Computed values

LDA+U predicts that CdMgO4Zn2 (space group R3m, rhombohedral) (+1% [0001] uniaxial strain) has a computed smallest direct gap of 0.649 eV.
PBE0 predicts that Al2InN4Sc (space group P3m1, trigonal) (-1% [0001] uniaxial strain) has a computed smallest direct gap of 3.643 eV.
HSE06 gives BiGeI6Rb (space group P312, trigonal) a computed smallest direct gap of 3.136 eV and a hole mass (harmonic mean over directions) of 6.737 m_e.
r2SCAN+D3(BJ) gives C16H8N2 (space group P-1, triclinic) (at 1 GPa) (remark: doubtful: the cell isn't fully relaxed) a computed smallest direct gap of 1.492 eV.
DD-r2SCANH gives Br6InSc (space group Fm-3m, cubic) a computed smallest direct gap of 2.790 eV.
HSE06 predicts that As4Co3IrTi4 (space group P-43m, cubic) has a computed smallest direct gap of 1.373 eV and a median energy of the optical transitions of 4.438 eV.
TASK gives CF3I3Si (space group C2/m, monoclinic) (at 3 GPa) a computed smallest direct gap of 3.852 eV.
DD-r2SCANH predicts that orthorhombic indium tungstate has a computed smallest direct gap of 8.146 eV.
HSE06 predicts that GeN8Si2Zr3 (space group Cm, monoclinic) (at 10 GPa) has a computed smallest direct gap of 1.541 eV and a hole mass (harmonic mean over directions) of 0.766 m_e.
HSE06 gives lanthanum zirconate (space group Fd-3m, cubic) ((111) biaxial strain, ε = +2.4%) a computed smallest direct gap of 5.574 eV, an energy relative to the unstrained cell of 15.76 meV/atom and a mean in-plane stress, positive in tension of 7.087 GPa.
GGA-PBEsol predicts that Al2N5Sc2Y (space group C2/m, monoclinic) (+1% (001) biaxial strain, out-of-plane dimension fixed) has a computed smallest direct gap of 1.089 eV.
QSGW predicts that PbSc2ZrO6 (space group R32) has a computed smallest direct gap of 4.442 eV.
HSE06 gives MoO8V2 (space group C2/m, monoclinic) a computed smallest direct gap of 1.826 eV.
LDA predicts that C6H4F4Cl2N2 (space group P-1, triclinic) has a computed smallest direct gap of 2.897 eV.
MGGAC predicts that CaAl2P2 (space group P63/mmc) has a computed smallest direct gap of 2.495 eV.
HSE03+SOC gives Rb2S4SeTe (space group P1, triclinic) (+1.2% [001] uniaxial strain) a computed smallest direct gap of 1.826 eV.